Computed values

Compound & System & Functional & Remark & Reaction energy (each species adsorbed separately) [eV] \\
\hline
reaction Ru(acac)* + H* → Ru* + Hacac* on Ru(10-11) & Hacac: acetylacetone (enol), acac: acetylacetonate & r2SCAN+rVV10//rev-vdW-DF2 & this method puts whole depositions too far uphill; close to its periodic image, so may depend on the cell's size & 0.71 \\